Computed values

Task: estimate the PET-MAD-S 1.6 (machine-learned potential) result for Cd1 Mg1 P4 Si2 (I-4).
Answer: E_form -0.40 eV/atom

Task: estimate the HSE06 hybrid DFT result for CoNiZnSn (F-43m) (remark: doubtful; without LO-TO splitting).
Answer: maximum zone-center phonon frequency (no LO-TO splitting) 203 1/cm

Task: estimate the r2SCAN+SOC result for SrInN (strontium indium nitride) (P4/nmm).
Answer: density of states within about 0.2 eV of the Fermi energy 0.163 states/eV per atom

Task: estimate the DFT (PBEsol) result for LaTiSi (lanthanum titanium silicide) (P4/nmm).
Answer: density of states within about 0.2 eV of the Fermi energy 1.236 states/eV per atom, elastic tensor component C11 102.9 GPa, elastic tensor component C12 58.06 GPa, elastic tensor component C13 51.02 GPa, elastic tensor component C33 104.4 GPa and elastic tensor component C44 -12.16 GPa

Q: What does DFT (PBEsol) give for Zr4Si7Ge (Cm)?
A: The bulk modulus is 133 GPa.

Q: What does MS-PBEl give for As1 La1 Ru2 Si1 (I4mm) (under 6 GPa pressure)?
A: The V/N is 17.3 Å3/atom.

Q: What does r2SCAN meta-GGA give for BeHgS2 (beryllium mercury sulfide) (Cm) ((001)-plane biaxial strain: -0.75%)?
A: The V/N is 19.2 Å3/atom.

Q: What does DFT (PBEsol) give for SrMn2Sb2 (strontium manganese antimonide) (P-3m1) ((0001)-plane biaxial strain: +2%) (remark: not the ground state)?
A: The lowest ω_opt(Γ) (< 0 if imaginary) is -31.94 1/cm.

Q: What does DFT-LDA give for the Ti-Au-In-Ga compound Ti2Au2In3Ga (Fmmm)?
A: The density of states within about 0.4 eV of the Fermi energy is 0.546 states/eV per atom.

Task: estimate the DFT-LDA result for Fe6ZnSi (iron zinc silicide) (P4/mmm) (remark: doubtful: it relaxed to a cell whose proportions differ from the given one's by over 8%).
Answer: V/N 10.4 Å3/atom

Q: What does BEEF-vdW give for Pd8SnGe (palladium tin germanide) (C2/m)?
A: The E_form is -0.27 eV/atom.

Q: What does HSE06+D3(BJ) give for LiZnCl3 (lithium zinc chloride) (Cmc21)?
A: The E_form is -1.64 eV/atom.

Task: estimate the mBEEF result for BeZnS2 (P-4m2).
Answer: E_form -1.01 eV/atom

Q: What does evGW0@PBEsol give for MgCd7Te8 (magnesium cadmium telluride) (P3m1)?
A: The calculated E_g^dir is 1.456 eV.

Task: estimate the r2SCAN+rVV10 result for Fe2Ga2S5 (P-3m1) (+1.2% uniaxial strain along [11-20]) (remark: not the ground state).
Answer: a-axis lattice constant 3.622 Å, lattice parameter c 15.01 Å, mass per unit volume 3.974 g/cm^3, mean distance to the closest neighbouring atom 2.320 Å, shortest Ga–X distance (X in the first shell) 2.200 Å and longest Ga bond length in the first coordination shell 2.336 Å

Task: estimate the DFT (PBEsol) result for MgCu2SnTe4 (magnesium copper tin telluride) (I-42m).
Answer: bulk modulus 49 GPa